Li3GdBr6 (C2) | r2SCAN+rVV10 | mean atomic volume 26 Å^3/atom